[HSE06 on r2SCAN geometries] amorphous gallium zinc oxide with an atomic Ga:Zn ratio of 1:2, Zn atom (neighbours O at 1.88, 1.95, 2.00 and 2.02 Å; nearest metal Ga at 2.56 Å; 3.62 Å from the defect) at an O vacancy holding one H (charge 0; as H on metal; the missing O was bonded to 1 Ga and 2 Zn; nearest metals Zn at 1.4 Å, Zn at 2.0 Å, Ga at 2.6 Å, Ga at 3.2 Å and Zn at 3.5 Å) (remark: not checked against measurements; a learned potential made the glass; the isotropic part lacks core polarization; this form is never the stable one in HSE06): ⁶⁷Zn isotropic hf coupling = -5.9 MHz, smallest-magnitude principal value of the ⁶⁷Zn hyperfine tensor = -5.8 MHz, intermediate-magnitude ⁶⁷Zn A-tensor principal component = -5.8 MHz, largest-magnitude principal value of the ⁶⁷Zn hyperfine tensor = -6.3 MHz
[r2SCAN+rVV10//rev-vdW-DF2] TiBr2* + H* → TiBr* + HBr* over the Al-terminated γ-TiAl (110) surface (remark: the same calculation in rev-vdW-DF2 missed its lab check; the energy of spin polarization is rev-vdW-DF2's; the slab's lower magnetic state isn't used): reaction barrier referenced to the separately adsorbed reactants = 2.73 eV
[RPBE//rev-vdW-DF2] reaction MoO(PhEt)* → Mo(PhEt)* + O* on Mo(110), PhEt: ethylbenzene (remark: this method puts whole depositions too far uphill): ΔE of reaction with adsorbates at infinite separation = -0.27 eV
[r2SCAN ΔSCF on r2SCAN+rVV10 geometries] bare AlN(10-10), C atom (in C2H6N; bonded to 3 H and N; one of 2 alike) of reacted SiH(NMe2)3 (split into C4H13N2Si (on Al and N) and C2H6N (on Al)), coverage 1.08 per nm² (remark: its lab check passed, but had no case like this; other products may be lower): C 1s XPS peak position on a binding-energy scale zeroed at the adsorbate-free surface's vacuum level and calibrated with one measured line = 290.12 eV
[rev-vdW-DF2] (101)-oriented alpha-cristobalite SiO2 with 4.9 Q3 Si-OH surface sites per nm², band of the symmetric C-H stretch of CH3 bonded to O (2 modes per cell) at the reacting site after the step O-H* + Si(nPr)(OMe)3 → O-Si(nPr)(OMe)2* + MeOH, computational cell 1.6 nm² in area (remark: not checked against measurements; the product may have lower forms): infrared intensity per cell for polarization perpendicular to the surface = 41 km/mol
[r2SCAN + spin-orbit coupling] cubic SrHg (space group #221), r²SCAN geometry: ρλ at constant λ = 16.6 ×10⁻¹⁶ Ω m²
[PBEsol molecular dynamics] bare m-HfO2(-111) surface, one impact of a neutral 25 eV Ar atom, incident along the normal, aimed at a point 0.1 Å from the highest Hf atom, on a line that passes 1.69 Å from O at the top and 0.10 Å from Hf 0.9 Å below the top, slab at 0 K (remark: not checked against measurements; one trajectory, not a mean): final translational energy E_f of scattered Ar = 11.28 eV, kinetic energy of reflected argon normalised to its impact energy (E/E0) = 45.1 %
[r2SCAN+rVV10] polar orthorhombic (Pca21) HfO2 with La on 12.5% of the cation sites and compensating vacancies on 3.12% of the O sites, with the dopants clustered on neighbouring sites, stress-free, Hf28La4O62 cell, single domain, axis 1 the long one and 3 along the polarization as counted from fluorite (remark: not checked against measurements; the polar phase is strongly distorted): C44 = 65 GPa, C55 = 67 GPa, C66 = 99 GPa
[r2SCAN+rVV10] interstitial H near the interface of h-BN on monolayer MoS2, 0.5 Å into the h-BN from interface 1, bonded to 1 N at charge +1, bonded to 1 S at charge -1, Fermi level at the VBM of monolayer MoS2, against H2 molecules (remark: one site in one model; not converged with the cell's size; not checked against measurements): defect formation energy in charge state +1 = -0.38 eV, defect formation energy in charge state -1 = 3.18 eV
[r2SCAN+rVV10] Ba-doped rutile TiO2 with 1 Ba replacing Ti and 2 interstitial H per 16 formula units, energetically most favorable arrangement found, stress-free (P1), referred to the ideal rutile cell with a ≤ b (remark: not checked against measurements; the rutile cell is partly reconstructed; the rutile cell can't hold a distortion that may lower it; undoped rutile TiO2 comes out much too soft; includes local shifts around the defects): mean polar displacement Δ_Ti along a = 0.074 Å, avg. Ti polar shift ∥ b = 0.053 Å, site-averaged Ti polar displacement δc = 0.024 Å
[HSE06 on r2SCAN+rVV10 geometries] Ca-doped, O-deficient tetragonal ZrO2 (P42/nmc) with Ca on 3.12% of cation sites and compensating vacancies on 1.56% of O sites, polar-phase (001) in-plane lattice, ε∥ = +1%, this phase in its lowest-energy epitaxial orientation, single quasirandom Zr31CaO63 supercell (remark: the same calculation in r2SCAN+rVV10 missed its lab check): ΔE relative to the polar Pca2_1 film = 30.5 meV per formula unit
[HSE06 on r2SCAN geometries] amorphous indium gallium oxide with an atomic In:Ga ratio of 1:2, Ga atom (bonded to 6 O at 1.89 to 2.07 Å), pristine, quenched model 2 (remark: such values missed their lab check; a learned potential made the glass): ⁷¹Ga NMR quadrupolar coupling parameter C_Q = -16.6 MHz
[ωB97X-D3(BJ)] gaseous Ru(allyl)Br(CO)⁺, doublet, cation of: (allyl)bromo(carbonyl)ruthenium: minimum Ru–C distance between central atom and ligand = 1.844 Å, longest Ru–C distance from the central atom to a ligand = 2.230 Å, R_Ru–Br = 2.318 Å, θ(Br–Ru–C) = 92 °, Br-Ru-allyl angle = 148 degrees, C-Ru-allyl angle = 99 degrees
[dielectric-dependent range-separated hybrid r2SCAN] an adatom of Si on free-standing monolayer 2H-WS2: stable defect charge q (EF = midgap) = 0.00 e, highest accessible stable charge state q = 2 e, q_min (stable charge states) = 0.00 e
[PBE0-D3(BJ)//ωB97X-D3(BJ)] the gas-phase dissociative ionization e⁻ + WCl4Br → WCl3Br⁺ + Cl + 2 e⁻ (remark: not checked against measurements): thermodynamic threshold (T = 0 K) = 10.77 eV
[HISS + transition-state theory with r2SCAN prefactors] oxygen vacancy in amorphous Ga–Zn–O (Ga:Zn = 1:5), sample #7, 150 atoms (remark: a learned potential made the glass; not checked against measurements; corrected for the glass's own relaxation): diffusion activation energy of the defect (charge state +2, 100–400 °C) = 1.69 eV, Arrhenius pre-exponential of the diffusivity as log10(D0 in cm²/s), q = +2, T = 100–400 °C = -1.5
[r2SCAN + defect scattering theory] cubic NiSi2 (space group #225), P_Ni center (remark: not checked against measurements; the real crystal may never be dilute in its defects): dilute-limit defect resistivity per at.% = 27.9 μΩ cm per at.%
[transition-state theory on r2SCAN+rVV10] amorphous Si3N4 with 4.3 NH2 and 4.3 NH per nm², reaction [C2H4S2]H* + MoCl5 → [C2H4S2]MoCl4* + HCl at a full inhibitor layer of 1,2-ethanedithiol (bound by ethanedithiol + NH2* → C2H5S2* + NH3; 3.4 per nm²), 1.16 nm² cell, gas at 10 Pa (remark: not checked against measurements; its edge-sharing tetrahedra may be unusually reactive; one patch of a glass that a learned potential made; the reference layer relaxed to a lower form; the slab has a lower form; with estimated vibrations): lg(r_net / s⁻¹) per site, competing pathways excluded, T = 250 °C = 2.3, lg(r_net / s⁻¹) per site, competing pathways excluded, T = 400 °C = 1.7, lg(r_net / s⁻¹) per site, competing pathways excluded, T = 550 °C = 1.3
[DFT (r2SCAN)] hexagonal ZnO (space group #186), B4 structure, fully relaxed (pure) shear in the (10-10)[0001] system: Zn-O bond length (most elongated bond of this type) under a shear strain of 17.5% = 1.994 Å, Zn-O bond length (most elongated bond of this type) under a shear strain of 21% = 2.002 Å, Zn-O bond length (most elongated bond of this type) under a shear strain of 24.5% = 2.014 Å, Zn-O bond length (most elongated bond of this type) under a shear strain of 28% = 2.032 Å
[rev-vdW-DF2//r2SCAN+rVV10] amorphous Al2O3 with 7.2 OH per nm², inhibitor layer of acetylacetone (enol) (bound by Hacac + OH* → C5H7O2* + H2O), 1.11 nm² cell (remark: r2SCAN+rVV10 missed its lab check on layers' densities and losses; one patch of a glass that a learned potential made; the slab has a lower form): saturation density of molecules, until sites are exhausted or further molecules bind over 0.8 eV more weakly than the first = 3.6 molecules per nm²
[HSE06 on r2SCAN geometries] InGaZnO4 in a low-density amorphous state at 5.24 g/cm³, Ga atom (bonded to 5 O at 1.88 to 1.96 Å), pristine, quenched model 2 (remark: such values missed their lab check; a learned potential made the glass): ⁷¹Ga NMR quadrupolar coupling parameter C_Q = 14.1 MHz
[transition-state theory on rev-vdW-DF2//r2SCAN+rVV10] bare C54 TiSi2(001) surface, reaction Ru(tmm)(CO)3 → Ru(CO)3* + tmm* (Ru(tmm)(CO)3 = tricarbonyl(trimethylenemethane)ruthenium) at a full inhibitor layer of pyridine (bound by pyridine → C5H4N* + H*; 3.8 per nm²), less one molecule per cell,, 10 Pa gas pressure, 1.57 nm² cell (remark: not checked against measurements; an upper limit; from a constrained structure, not a true saddle; the inhibitors move aside, over an unknown barrier; the slab has a lower form; the true top may be higher; with estimated vibrations): Arrhenius activation energy Ea with the adsorbed state as initial state, T = 250 °C = 1.64 eV, log k (base 10, k in s⁻¹) for the surface reaction from the adsorbed state at 250 °C = -4.3, log10 of the reactive uptake coefficient at 250 °C = -17.5
[r2SCAN+rVV10] Ir(111)-(2×2) with 0.25 ML of O in fcc sites, surface Ir atom (bonded to 9 Ir, and to F of the adsorbate; 1.2 Å below the adsorbate-free surface's top heavy atom) beside reacted hexafluorobutadiene (split into F (on Ir) and C4F5 (on Ir and O)), surface concentration Γ = 0.98 nm⁻² (remark: other products may be lower): shortest Ir–Ir bond = 2.67 Å, maximum Ir–Ir bond length = 2.75 Å, d(Ir–F_ads) = 1.96 Å
[hybrid DFT (HSE06)] 4H-SiC (space group P63mc), Cl on C's site next to interstitial O, 4H polytype, charge 0, spin 1/2, on the quasi-cubic site of C, about Cs symmetry, nucleus: Si with 4 C at 1.87 to 1.90 Å and 1 Si at 2.59 Å, 2.59 Å from the atom with the most spin, mean of 2 alike: spin-up minus spin-down electron count in the atom's Voronoi cell = 0.059 electrons, integrated s spin density inside the atomic PAW sphere = 0.002 electrons, Np↑ − Np↓ in the atom's PAW sphere = 0.003 electrons, d-orbital spin population in the atom's PAW sphere = 0.015 electrons